At the TASK level, a Si dangling bond (backed by two Si and one Ge, a centre of the Pb family) with added F near the interface of SiO2 on Si0.5Ge0.5(001) strained to Si (0.9 Å into the Si0.5Ge0.5 from interface 1) (remark: one site in one model; one charge is only metastable; a lower structure may be missing; the passivant doesn't stay bonded at the defect; the defect moves or rebonds away from this site; its rebonding leaves an atom further out short of a bond; its depth differs with its charge; the same calculation in HSE06 missed its lab check) shows a transition level above valence band of Si0.5Ge0.5 (0/-2) of 1.59 eV and a transition level above valence band of Si0.5Ge0.5 (-1/-2) of 0.93 eV.
According to TASK, a Ge vacancy (V_Ge) near the interface of a coherent Si₀.₅Ge₀.₅ film on Si(001) (2.1 Å into the Si0.5Ge0.5 from interface 1, at a site bonded to 4 Si) (remark: one site in one model; a metastable level in HSE06; a nearby site is lower; a lower state of another sort isn't counted; not converged with the cell's size; the same calculation in HSE06 missed its lab check) has a transition level above valence band of Si0.5Ge0.5 (0/-2) of 0.21 eV.